{"compound": "NpPd2Si2", "space_group": "I4/mmm", "system": "(100) surface, 4.0 Å film", "method": "HISS", "remark": "not the ground state; doubtful: it includes the strain energy of another functional's geometry", "surface energy [J/m2]": 1.53}
{"compound": "Al1 Cd1 S1 Sb1", "space_group": "R3m", "system": "(11-20) facet, 6.4 Å thick layer", "method": "DFT (PBEsol)", "surface energy [J/m2]": 0.49}
{"compound": "As1 Ca1 Cu1", "space_group": "I4_1md", "system": "(110) facet, 7.2 Å thick layer", "method": "MACE-MPA-0 (machine-learned potential)", "surface energy [J/m2]": 0.80}
{"compound": "In2 O1 Ti6", "space_group": "Fm-3m", "system": "(111) facet, 14.3 Å thick layer", "method": "DFT (PBEsol)", "surface energy [J/m2]": 2.11}
{"compound": "Sc4Ru3Si", "space_group": "P4/mmm", "system": "(110) surface, 11.4 Å film", "method": "DFT (r2SCAN)", "surface energy [J/m2]": 1.87}
{"compound": "YMn6Ge6", "space_group": "P6/mmm", "system": "(10-11) surface, 7.7 Å film", "method": "DFT (PBEsol)", "surface energy [J/m2]": 1.84}
{"compound": "Fe2 Yb1", "space_group": "P6_3/mmc", "system": "(10-10) facet, 4.3 Å thick layer", "method": "PET-OMat-S (machine-learned potential)", "surface energy [J/m2]": 1.26}
{"compound": "Al1 Sc2 Zn3", "space_group": "P6_3/mmc", "system": "(10-10) facet, 13.6 Å thick layer", "method": "DFT (PBEsol)", "surface energy [J/m2]": 1.49}
{"compound": "calcium zirconium trioxide (CaZrO3)", "space_group": "R3c", "system": "(11-20) facet, 11.3 Å thick layer", "method": "DFT (r2SCAN)", "surface energy [J/m2]": 1.36}
{"compound": "Ca1 Ga2 Ni2", "space_group": "P4/nmm", "system": "(100) facet, 4.1 Å thick layer", "method": "DFT (PBEsol)", "surface energy [J/m2]": 1.09}
{"compound": "C2 N3 Ti3 Zr2", "space_group": "C2/m", "system": "(100) facet, 17.9 Å thick layer", "method": "DFT (PBEsol)", "surface energy [J/m2]": 3.83}
{"compound": "In5 Sr1", "space_group": "P6/mmm", "system": "(10-10) facet, 13.4 Å thick layer", "method": "DFT (LDA)", "remark": "doubtful: it includes the strain energy of another functional's geometry", "surface energy [J/m2]": 0.86}
{"compound": "K1 Te2 Zr1", "space_group": "R3m", "system": "(11-20) facet, 6.1 Å thick layer", "method": "optB88-vdW", "remark": "doubtful: it includes the strain energy of another functional's geometry", "surface energy [J/m2]": 0.43}
{"compound": "Ge2 La1 Pd1", "space_group": "Cmcm", "system": "(001) facet, 6.6 Å thick layer", "method": "DFT (PBEsol)", "surface energy [J/m2]": 1.16}
{"compound": "Al2 Ca1 Pd4 Y1", "space_group": "P-6m2", "system": "(11-20) facet, 6.5 Å thick layer", "method": "r2SCAN+D3(BJ)", "surface energy [J/m2]": 1.56}
{"compound": "Ti5TaIn4", "space_group": "P4/mmm", "system": "(101) surface, 11.7 Å film", "method": "PET-OMat-S (machine-learned potential)", "surface energy [J/m2]": 1.44}
{"compound": "Ba1 Ga2 Ir1 Pt1", "space_group": "P4/nmm", "system": "(100) facet, 8.7 Å thick layer", "method": "r2SCAN+SOC", "surface energy [J/m2]": 1.05}
{"compound": "orthorhombic cobalt diselenide", "space_group": "Pnnm", "system": "(010) facet, 8.6 Å thick layer", "method": "DFT (PBEsol)", "surface energy [J/m2]": 0.61}
{"compound": "Co1 Cu2 Ni3", "space_group": "Pmn2_1", "system": "(100) facet, 3.7 Å thick layer", "method": "HSE03", "remark": "doubtful: it includes the strain energy of another functional's geometry", "surface energy [J/m2]": 1.63}
{"compound": "Sc4N2Se3", "space_group": "C2/m", "system": "(010) surface, 3.7 Å film", "method": "DFT (LDA)", "remark": "doubtful: it includes the strain energy of another functional's geometry", "surface energy [J/m2]": 0.93}
{"compound": "P2 Pt5", "space_group": "C2/c", "system": "(001) facet, 7.3 Å thick layer", "method": "hybrid DFT (HSE06)", "remark": "doubtful: it includes the strain energy of another functional's geometry", "surface energy [J/m2]": 1.44}
{"compound": "Au1 Ge1 La2", "space_group": "P4/mmm", "system": "(110) facet, 5.1 Å thick layer", "method": "BLYP", "remark": "doubtful: it includes the strain energy of another functional's geometry", "surface energy [J/m2]": 0.59}
{"compound": "Ge2 Ru2 Y1", "space_group": "I4/mmm", "system": "(100) facet, 6.3 Å thick layer", "method": "DFT (r2SCAN)", "surface energy [J/m2]": 2.08}
{"compound": "Ni1 Si1 Ta1", "space_group": "R-3m", "system": "(10-11) facet, 9.9 Å thick layer", "method": "DFT (PBEsol)", "surface energy [J/m2]": 2.44}
{"compound": "HfTaCN", "space_group": "R-3m", "system": "(11-20) surface, 7.9 Å film", "method": "r2SCAN+SOC", "remark": "doubtful: it includes the strain energy of another functional's geometry", "surface energy [J/m2]": 3.15}
{"compound": "ordered Hg0.5Zn0.5S0.5Se0.5", "space_group": "Pm", "system": "(010) facet, 10.1 Å thick layer", "method": "vdW-DF2", "remark": "doubtful: it includes the strain energy of another functional's geometry", "surface energy [J/m2]": 0.23}
{"compound": "ordered W0.5Mo0.5Al", "space_group": "P4mm", "system": "(110) facet, 9.1 Å thick layer", "method": "mBEEF", "remark": "doubtful: it includes the strain energy of another functional's geometry", "surface energy [J/m2]": 1.99}
{"compound": "Ca2 Sr1 Te3", "space_group": "Immm", "system": "(001) facet, 13.6 Å thick layer", "method": "DFT (LDA)", "surface energy [J/m2]": 0.79}
{"compound": "brookite (titanium(IV) oxide)", "system": "(010) facet, 9.2 Å thick layer", "method": "Buckingham (force field)", "surface energy [J/m2]": 2.17, "expt.": "TiO2 (brookite, Pbca): mean surface energy = 1 J/m² (calorimetry)"}
{"compound": "NbV5W4", "space_group": "P4/mmm", "system": "(101) surface, 12.0 Å film", "method": "DFT (PBEsol)", "surface energy [J/m2]": 3.40}
{"compound": "Ca2Ir2In", "space_group": "P4/mbm", "system": "(100) surface, 13.7 Å film", "method": "hybrid DFT (HSE06)", "remark": "doubtful: it includes the strain energy of another functional's geometry", "surface energy [J/m2]": 1.12}
{"compound": "Te2 Y1", "space_group": "P4/nmm", "system": "(100) facet, 19.7 Å thick layer", "method": "DFT (r2SCAN)", "surface energy [J/m2]": 0.37}